First-principles data

Task: estimate the ωB97X-D3(BJ) result for the gas-phase addition of BCl3 to WOCl4 to form W(BCl2O)Cl5.
Answer: Hirshfeld atomic charge on tungsten in reactant 1 0.69 e, internuclear distance of the reacting B–Cl bond in the second reactant 1.74 Å, MBO(B–Cl) for the reacting bond in the second reactant 1.33 and charge on the boron centre in the second reactant by Hirshfeld partitioning 0.16 e